a Hf0.9Ti0.1O2/monolayer WSe2 stack was studied in dielectric-dependent PBE0 (remark: a learned potential made the glass; this method failed its lab check), where its calculated Eg (insulator) equals 5.825 eV.
Within dielectric-dependent PBE0, a HfTiO4/4H-SiC stack (remark: a learned potential made the glass) is found to have a calculated Eg (insulator) of 5.131 eV.
Within dielectric-dependent PBE0, a B0.7Ge0.3O1.65/GaN stack (remark: a learned potential made the glass) is found to have a calculated Eg (insulator) of 8.884 eV.
a B0.6Hf0.4O1.7/4H-SiC stack was studied in dielectric-dependent PBE0 (remark: a learned potential made the glass), where its calculated Eg (insulator) equals 7.887 eV.
Within dielectric-dependent PBE0, amorphous Y2O3 on Si (remark: a learned potential made the glass; this method failed its lab check) is found to have a calculated Eg (insulator) of 5.463 eV.
Within dielectric-dependent PBE0, a Si2Tb2O7/GaN stack (remark: a learned potential made the glass; 4f levels left out) is found to have a calculated Eg (insulator) of 7.242 eV.
a Ca0.7Ta0.3O1.45/GaN stack was studied in dielectric-dependent PBE0 (remark: a learned potential made the glass), where its calculated Eg (insulator) equals 5.932 eV.
Within dielectric-dependent PBE0, an Y0.7Nb0.3O1.8/In2AsP stack (remark: a learned potential made the glass; this method failed its lab check) is found to have a calculated Eg (insulator) of 5.417 eV.
a Ho0.7Si0.3O1.65/GaN stack was studied in dielectric-dependent PBE0 (remark: a learned potential made the glass; 4f levels left out), where its calculated Eg (insulator) equals 6.363 eV.
Within dielectric-dependent PBE0, a Si0.9Hf0.1O2/4H-SiC stack (remark: a learned potential made the glass) is found to have a calculated Eg (insulator) of 9.132 eV.
Within dielectric-dependent PBE0, a Pr0.8Zr0.2O1.6/4H-SiC stack (remark: a learned potential made the glass; 4f levels left out) is found to have a calculated Eg (insulator) of 5.172 eV.
Within dielectric-dependent PBE0, a Hf0.9Mg0.1O1.63N0.18/4H-SiC stack (remark: a learned potential made the glass) is found to have a calculated Eg (insulator) of 5.454 eV.
Within dielectric-dependent PBE0, a Hf0.7In0.3O1.85/GaN stack (remark: a learned potential made the glass) is found to have a calculated Eg (insulator) of 4.877 eV.
a Zr0.6Mg0.4O1.6/GaN stack was studied in dielectric-dependent PBE0 (remark: a learned potential made the glass), where its calculated Eg (insulator) equals 6.003 eV.
Within dielectric-dependent PBE0, a Hf0.8Sr0.2O1.31N0.33/4H-SiC stack (remark: a learned potential made the glass) is found to have a calculated Eg (insulator) of 4.683 eV.
Within dielectric-dependent PBE0, amorphous Al0.8Si0.2O1.37N0.15 on GaN (remark: a learned potential made the glass) is found to have a calculated Eg (insulator) of 7.020 eV.